When LiAmS2 [#166] is calculated with HSE06, the calculated band gap is 1.29 eV.
We ran HSE06 on KNaAs3 [Fmmm] and found that its calculated band gap is 0.32 eV.
When Mg5Ti13O30 [#8] is calculated with HSE06, the calculated band gap is 0.91 eV.
When SrSF [#64] is calculated with HSE06, the calculated band gap is 2.72 eV.
We ran r2SCAN on ScPt7Si2 [#139] and found that its calculated band gap is 0.00 eV.
We ran GW (G0W0@r2SCAN) on SbS2 [#12] and found that its calculated band gap is 1.73 eV.
When MoCr5Si2 [#115] is calculated with r2SCAN, the calculated band gap is 0.00 eV.
We ran HSE06 on Ba2ZnCoO2Te2 [#156] and found that its calculated band gap is 2.54 eV.
When CoRh3Ir12 [#123] is calculated with HSE06, the calculated band gap is 0.00 eV.
We ran HSE06 on C32H24N2O14Rh2 [#2] and found that its calculated band gap is 2.09 eV.
When BiSc3S6 [#11] is calculated with HSE06, the calculated band gap is 2.43 eV.
When Ca2CuWO6 [P21/c] is calculated with HSE06, the calculated band gap is 2.87 eV.
We ran HSE06 on TiTcPtGa [#216] and found that its calculated band gap is 0.37 eV.
We ran HSE06 on NaAmS2 [#166] and found that its calculated band gap is 1.35 eV.
We ran r2SCAN+U+rVV10 on CoMnBr4 [#12] and found that its calculated band gap is 2.30 eV.
When Ni2As2O7 (nickel pyroarsenate) [#1] is calculated with HSE06, the calculated band gap is 4.32 eV.
When La(H2PO2)3 (lanthanum hypophosphite) [#2] is calculated with HSE06, the calculated band gap is 7.00 eV.
As measured, NbS2 (2H, P63/mmc) has a band gap of 0 eV (a metal, no gap). We ran HSE06 on NbS2 [R3m] and found that its calculated band gap is 0.00 eV.
We ran HSE06 on Pt2TiSi [#63] and found that its calculated band gap is 0.00 eV.
We ran HSE06 on CsK3H4 [#139] and found that its calculated band gap is 3.52 eV.
We ran HSE06 on VCrAl [P3m1] and found that its calculated band gap is 0.00 eV.
We ran HSE06 on Cs2Ag2CdCl6 [#166] and found that its calculated band gap is 3.25 eV.
We ran r2SCAN on Zr2Ni3In5 [#36] and found that its calculated band gap is 0.00 eV.
When C2H2K2N8O5 [#52] is calculated with r2SCAN+rVV10, the calculated band gap is 1.53 eV.